DFT results

compound & symmetry & system & theory & remark & result & measured \\
\hline
Ru$_{2}$BiO$_{6}$ & P$\bar{3}$1m & +2% biaxial strain in the (0001) plane & GGA-PBEsol & - & reflectance at 589 nm 22.57 %; index of refraction at 589 nm 2.600; extinction coefficient at 589 nm 0.686; index of refraction at 193 nm 2.013; extinction coefficient at 193 nm 1.549 & - \\
MgHgS2 & P3m1 & - & evGW0@r2SCAN & - & calculated energy band gap 1.99 eV & - \\
Hf$_{2}$ZrSn$_{2}$Se$_{10}$ & P$\bar{3}$m1 & +2% biaxial strain in the (0001) plane, other dimensions held & rev-vdW-DF2 & - & strain energy per atom 7.984 meV/atom; average in-plane normal stress (+ tensile, − compressive) 2.455 GPa & - \\
AgSmSe$_{2}$ & R$\bar{3}$m & - & r²SCAN & - & E$_{f}$ -1.26 eV/atom & - \\
rhenium hexachloride & P$\bar{3}$1m & - & PBEsol+SOC & - & N(E) within ~0.2 eV of E$_{F}$ 0.676 states/eV per atom; maximum local spin moment 0.511 Bohr magnetons; max. abs. orbital moment on a single atom 0.155 Bohr magnetons & - \\
Fe1 Ir1 Pt6 & I4/mmm & - & r²SCAN & - & N(E) within ~0.2 eV of E$_{F}$ 0.721 states/eV per atom; spin polarisation near the Fermi level 10.22 %; maximum local spin moment 3.510 Bohr magnetons & - \\
Ag$_{2}$MnI$_{6}$ & Fm$\bar{3}$m & - & HSE & - & calculated energy band gap 0.00 eV & - \\
HgS & R3m & - & PET-OMAD-S (machine-learned potential) & - & E$_{f}$ -0.19 eV/atom & HgS (phase not stated): formation enthalpy -58.16 kJ/mol (298 K) \\
H$_{2}$Zn$_{2}$O$_{3}$ & P$\bar{3}$m1 & - & sX-LDA & - & volume 8.2 Å3/atom & - \\
CaGa4O7 & C2/c & - & EV93 & - & calculated min. direct gap 3.182 eV & - \\
C$_{6}$H$_{6}$IP & P2$_{1}$/m & -0.8% uniaxial strain along [010] & rVV10 & - & harmonic average of the effective mass of holes over crystal directions 2.649 m₀; strain energy per atom 0.232 meV/atom; tension-positive uniaxial stress -0.152 GPa & - \\
WNi5Al4 & P4/mmm & +3% biaxial strain in the (001) plane, other dimensions held & GGA-PBEsol & - & calculated energy band gap 0.00 eV & - \\
BiPOS2 & P4/nmm & - & DFT-LDA & - & E$_{f}$ -0.69 eV/atom & - \\
NdCuPb & P6$_{3}$/mmc & - & TASK & not the ground state & magnetization M 1.19 μB/atom & - \\
ordered Mo$_{0.5}$W$_{0.5}$Ir$_2$Al & No. 123 & on the lattice of MoWIr4Ga2 & GGA-PBEsol & - & calculated energy band gap 0.00 eV & - \\
TiBiO$_{3}$ & Pm$\bar{3}$m & - & SCAN & doubtful: it includes the strain energy of another functional's geometry & E$_{f}$ -2.15 eV/atom & - \\